First-principles data

Crystal; Symmetry; Method; Sn 5s contribution to N(EF) in states per eV per Sn atom; Sn 5p contribution to N(EF) in states per eV per Sn atom; Sb 5s contribution to N(EF) in states per eV per Sb atom; Sb 5p contribution to N(EF) in states per eV per Sb atom
Sb8 Sn3; R-3m; r2SCAN+rVV10; 0.036; 0.23; 0.023; 0.14